titanium disilicide (TiSi2) (Fddd), native Si interstitial (Si_{i}), with a the shortest axis and c the longest; PBEsol + dilute-defect thermodynamics (remark: not checked against measurements; a host atom left its site as it relaxed); effective formation energy at low temperature (stoichiometric crystal) 2.53 eV
NbSi2 (P6222), Nb on Si's site; PBEsol + dilute-defect thermodynamics (remark: not checked against measurements); effective formation energy at low temperature (stoichiometric crystal) 3.32 eV
dinickel silicide (Ni2Si) (Pnma), native Si interstitial (Si_{i}); PBEsol + dilute-defect thermodynamics (remark: not checked against measurements; a host atom left its site as it relaxed; may depend on the cell's size); effective formation energy at low temperature (stoichiometric crystal) 4.33 eV
Ni2Al3 (P-3m1), native Al interstitial (Al_{i}); r2SCAN + dilute-defect thermodynamics (remark: not checked against measurements); effective formation energy at low temperature (stoichiometric crystal) 0.68 eV
RhSi (Pnma), Si vacancy; PBEsol + dilute-defect thermodynamics (remark: not checked against measurements); effective formation energy at low temperature (stoichiometric crystal) 2.21 eV
Al2La (Fd-3m), Al vacancy (VAl); r2SCAN + dilute-defect thermodynamics (remark: not checked against measurements); effective formation energy at low temperature (stoichiometric crystal) 1.39 eV
tantalum trialuminide (Al3Ta) (I4/mmm), Al vacancy (VAl), the 2b Al site, D022 structure; PBEsol + dilute-defect thermodynamics (remark: not checked against measurements); effective formation energy at low temperature (stoichiometric crystal) 1.49 eV
Ru2Al3 (I4/mmm), Ru antisite on the Al site (RuAl), the 2a Al site; PBEsol + dilute-defect thermodynamics (remark: not checked against measurements); effective formation energy at low temperature (stoichiometric crystal) 1.82 eV
trinickel silicide (Ni3Si) (Pm-3m), Ni antisite on the Si site (NiSi); r2SCAN + dilute-defect thermodynamics (remark: not checked against measurements; it's magnetic in only some functionals); effective formation energy at low temperature (stoichiometric crystal) 1.05 eV
Al4Ca (I4/mmm), Al antisite on the Ca site (AlCa); RPBE + dilute-defect thermodynamics (remark: not checked against measurements); effective formation energy at low temperature (stoichiometric crystal) 0.80 eV
Al3Zr (I4/mmm), Al vacancy, the 4e Al site, D023 structure; RPBE + dilute-defect thermodynamics (remark: not checked against measurements); effective formation energy at low temperature (stoichiometric crystal) 1.43 eV
Zr3Al (Pm-3m), Zr antisite on the Al site (ZrAl); RPBE + dilute-defect thermodynamics (remark: not checked against measurements); effective formation energy at low temperature (stoichiometric crystal) 0.78 eV
Al3Ni (Pnma), Al vacancy (VAl), the 8d Al site; RPBE + dilute-defect thermodynamics (remark: not checked against measurements); effective formation energy at low temperature (stoichiometric crystal) 1.42 eV
Pt2Al3 (P-3m1), Pt antisite on the Al site (PtAl), the 1a Al site; PBEsol + dilute-defect thermodynamics (remark: not checked against measurements); effective formation energy at low temperature (stoichiometric crystal) 2.85 eV
scandium monosilicide (ScSi) (Cmcm), Si substituting for Sc in an off-center position; RPBE + dilute-defect thermodynamics (remark: not checked against measurements); effective formation energy at low temperature (stoichiometric crystal) 2.63 eV
copper dialuminide (CuAl2) (I4/mcm), Al vacancy (VAl); PBEsol + dilute-defect thermodynamics (remark: not checked against measurements); effective formation energy at low temperature (stoichiometric crystal) 1.36 eV
lutetium monosilicide (LuSi) (Cmcm), native Si interstitial (Si_{i}); r2SCAN + dilute-defect thermodynamics (remark: not checked against measurements); effective formation energy at low temperature (stoichiometric crystal) 3.55 eV
AuAl (P21/m), native Au interstitial (Au_{i}), cell with β = 92°; PBEsol + dilute-defect thermodynamics (remark: not checked against measurements); effective formation energy at low temperature (stoichiometric crystal) 1.73 eV
Zr4Al3 (P6/mmm), Al antisite on the Zr site (AlZr), the 2d Zr site; RPBE + dilute-defect thermodynamics (remark: not checked against measurements); effective formation energy at low temperature (stoichiometric crystal) 1.39 eV